[PBEsol] Au(111) surface, 16.5 Å film: density of states within about 0.2 eV of the Fermi level = 0.304 states/eV per atom
[PBEsol] Fe (space group Fm-3m) (remark: doubtful): density of states within about 0.2 eV of the Fermi level = 1.628 states/eV per atom, mean Fermi velocity = 3.740 10⁵ m/s
[r2SCAN+SOC] tetragonal WSi2 (space group I4/mmm), (001) surface, 7.8 Å film: density of states within about 0.2 eV of the Fermi level = 0.474 states/eV per atom
[PBEsol] Ge2SiC(11-20) surface (space group P3m1), 5.3 Å film: density of states within about 0.2 eV of the Fermi level = 0.632 states/eV per atom
[PBE] FeTe2, (010) surface slab, about 9 Å thick: density of states within about 0.2 eV of the Fermi level = 0.939 states/eV per atom, spin polarisation near the Fermi level = -41.77 %, largest spin moment on one atom = 1.476 μB
[SCAN] In(111) surface (space group Im-3m), 10.7 Å film: density of states within about 0.2 eV of the Fermi level = 0.464 states/eV per atom
[r2SCAN] LuOs2Si2 (space group I4/mmm), (100) surface, 4.1 Å film: density of states within about 0.2 eV of the Fermi level = 0.906 states/eV per atom
[LDA] TiNbSi4(110) surface (space group F222), 6.3 Å film: density of states within about 0.2 eV of the Fermi level = 0.652 states/eV per atom
[LDA] FeCo2 (space group P-3m1): density of states within about 0.2 eV of the Fermi level = 1.084 states/eV per atom, mean Fermi velocity = 2.920 10⁵ m/s, spin polarisation near the Fermi level = -62.35 %, largest spin moment on one atom = 2.424 μB
[r2SCAN] Ag (remark: doubtful): density of states within about 0.2 eV of the Fermi level = 0.264 states/eV per atom
[r2SCAN] LaYAl6 (space group P-6m2), (11-20) surface, 9.6 Å film: density of states within about 0.2 eV of the Fermi level = 0.517 states/eV per atom
[PBE] Li2MgTl (space group Fm-3m): density of states within about 0.2 eV of the Fermi level = 0.303 states/eV per atom, mean Fermi velocity = 10.23 10⁵ m/s